- rhombohedral GaAlO$_{3}$ in R3c, neutral vacant Al site, 40-atom cell: PBEsol average outward breathing displacement of the defect's nearest neighbours 0.163 Å, largest displacement magnitude among host-lattice atoms 0.259 Å
- monoclinic In$_{5}$NAs$_{4}$ in Cm, neutral vacant As site (site 3 of 4), 30-atom cell: r²SCAN average outward breathing displacement of the defect's nearest neighbours -0.192 Å, largest displacement magnitude among host-lattice atoms 0.397 Å
- Al2GaInO6 in R3, neutral aluminum vacancy (site 2 of 2), calculated in a cell of 40 atoms: PBEsol average outward breathing displacement of the defect's nearest neighbours 0.213 Å, largest displacement magnitude among host-lattice atoms 0.360 Å
- cubic KRbAgAlF$_{6}$ in F$\bar{4}$3m, neutral vacant K site, 40-atom cell: PBEsol average outward breathing displacement of the defect's nearest neighbours 0.123 Å, largest displacement magnitude among host-lattice atoms 0.131 Å
- hexagonal SnC in P6$_{3}$mc, neutral vacant C site (site 2 of 2), under +0.8% of biaxial strain in the (0001) plane, 32-atom cell: PBEsol average outward breathing displacement of the defect's nearest neighbours -0.059 Å, largest displacement magnitude among host-lattice atoms 0.126 Å
- Cr3Si-type Mo$_{3}$Os, neutral vacant Mo site, 32-atom cell: r²SCAN average outward breathing displacement of the defect's nearest neighbours -0.052 Å, largest displacement magnitude among host-lattice atoms 0.145 Å
- double perovskite Ba$_{2}$CaOsO$_{6}$, neutral vacant Ba site, 30-atom cell: LDA average outward breathing displacement of the defect's nearest neighbours 0.072 Å, largest displacement magnitude among host-lattice atoms 0.114 Å
- Ba2LaCu2TaO8 in P4/mmm, neutral Ba vacancy, 28-atom cell: PBEsol average outward breathing displacement of the defect's nearest neighbours 0.049 Å, largest displacement magnitude among host-lattice atoms 0.206 Å
- orthorhombic Ba$_{3}$SnTi$_{2}$O$_{9}$ in Cmm2, neutral vacant Ba site (site 2 of 2), 30-atom cell: PBEsol average outward breathing displacement of the defect's nearest neighbours 0.071 Å, largest displacement magnitude among host-lattice atoms 0.103 Å
- triclinic SiO$_{2}$ in P1, neutral vacant O site (site 5 of 8), 24-atom cell: PBEsol average outward breathing displacement of the defect's nearest neighbours -0.280 Å, largest displacement magnitude among host-lattice atoms 0.312 Å
- GaAlP2 in Pmn21, neutral Al vacancy, 32-atom cell: PBE average outward breathing displacement of the defect's nearest neighbours -0.057 Å, largest displacement magnitude among host-lattice atoms 0.060 Å
- monoclinic WNbSi$_{4}$ in C2/m, neutral W-on-Nb antisite, 36-atom cell: PBE average outward breathing displacement of the defect's nearest neighbours -0.014 Å, largest displacement magnitude among host-lattice atoms 0.018 Å